First-principles data

ZrVSi2O7 [C2]
functional: r2SCAN+U and HSE06
static dielectric constant: 9.1